Calculated properties

WC gives tetragonal ordered Sn0.25Si0.25Ge0.5 [P-4m2] a density of states within about 0.4 eV of the Fermi level of 0.069 states/eV per atom. r2SCAN+D3(BJ) predicts that a two-dimensional crystal of monoclinic ordered W0.5Mo0.5SSe [Pm] (layer number N = 1) has a mean electron effective mass of 0.42 m_e. GGA-PBEsol predicts that the (11-20) face of TlInS2-II (5.8 Å thick film) has a surface energy of 0.48 J/m2. AM05 gives the (10-10) face of rhombohedral Zr2BC [R-3m] (3.9 Å thick film) a work function of 3.23 eV. r²SCAN predicts that a neutral vacancy on the Al sublattice in orthorhombic AlSb [Cmcm] (32-atom simulation cell) has a density of states within about 0.4 eV of the Fermi level of 0.325 states/eV per atom. PBE+D3(BJ) gives a two-dimensional crystal of monoclinic NbWS4 [Cm] (layer number N = 1) a work function of 5.88 eV. PBE+D3(BJ) gives an In atom occupying a Sn lattice site in trigonal NbSnS4 [P-3m1] (1-in-4 replacement) a lattice constant a of 3.503 Å, a lattice constant c of 11.36 Å, a mean distance from the doped site to its 6 nearest neighbours of 2.566 Å and a change in volume per atom of -0.973 %. GGA-PBEsol gives orthorhombic ordered Al0.25In0.75P0.5As0.5 [Fmm2] a density of 4.778 g/cm³, a mean distance to the nearest neighbour of 2.469 Å, a lattice constant a of 8.295 Å, a lattice constant b of 8.323 Å, a lattice constant c of 11.74 Å and a mean distance from In to its 4 nearest neighbours of 2.587 Å. GGA-PBE gives a two-dimensional crystal of monoclinic HfZrNbS6 [Cm] (layer number N = 1) a density of states within about 0.2 eV of the Fermi level of 0.348 states/eV per atom. SevenNet-l3i5+D3(BJ) (machine-learned potential) predicts that a neutral O vacancy (next to 2 Mg and 2 Sn) in MgSn3O4 [Pmm2] (32-atom cell, from the pure elements) has a formation energy of 4.29 eV. GGA-PBEsol gives neutral Zr on the Hf site (site 2 of 2) in monoclinic ordered Hf0.5Zr0.25Ti0.25O2 [P2] (supercell size: 36 atoms, reference: pure elements) (remark: doubtful) a formation energy of 0.42 eV. GGA-PBEsol predicts that a N atom occupying an O lattice site (next to 3 Si) in orthorhombic ordered Sn0.25Si0.75O2 [Cmmm] (1-in-32 replacement) has a net spin moment of the cell of 1 μB and a largest spin moment on one atom of 0.574 μB.